First-principles data

When In2AlP3 (space group C2/m, no. 12) is calculated with r2SCAN+rVV10, the average DOS within approximately ±0.2 eV of the Fermi level is 0.298 states/eV per atom. When Cd2PbS3 (space group I4/mmm, no. 139) (in the unit cell of Cd2HgS3) is calculated with PBEsol, the average DOS within approximately ±0.2 eV of the Fermi level is 0.104 states/eV per atom. When Ca2ScAgS4 (space group P2/m) (+2.4% uniaxial strain along [100]) is calculated with HSE06, the length of lattice vector a is 6.837 Å, the lattice parameter b is 3.902 Å, the unit cell dimension c is 6.807 Å, the ρ is 3.511 g/cm3, the average distance from each atom to its closest neighbor is 2.702 Å and the shortest bond length from Ca to its first coordination sphere is 2.769 Å. When ScPt2Cd (space group P4/mmm) is calculated with r²SCAN, the lowest optical phonon frequency at Γ (imaginary shown as negative) is 97.10 cm⁻¹.